Computed values

[optB88-vdW] ordered In₀.₂Ga₀.₄Al₀.₄As (I4̄m2, tetragonal): calculated lowest direct bandgap = 0.524 eV
[r2SCAN+SOC] Ru₃MoTaTi (P3m1, trigonal): density of states within about 0.2 eV of the Fermi energy = 1.175 states/eV per atom
[LC-ωPBE] KLaTi2O6 (Imm2): V/N = 11.8 Å³/atom
[r2SCAN+D3(BJ)] Ag2NaIrH6 (Fm-3m): heat of formation = 0.00 eV/atom
[r2SCAN+D3(BJ)] Cs3RbTeHI (I4mm) (remark: doubtful: it includes the strain energy of another functional's geometry): heat of formation = -1.16 eV/atom
[PBEsol] CoCr₃ (Pmmm, orthorhombic) (remark: doubtful): density of states within about 0.2 eV of the Fermi energy = 1.129 states/eV per atom
[PBEsol] Al₂GaAs₂Sb (Imm2, orthorhombic), (010) biaxial strain, ε = +2.4%: calculated lowest direct bandgap = 0.777 eV
[LDA] Sn₃HfSSe₇ (P3m1, trigonal), (0001) biaxial strain, ε = -2.4%: V/N = 23.2 Å³/atom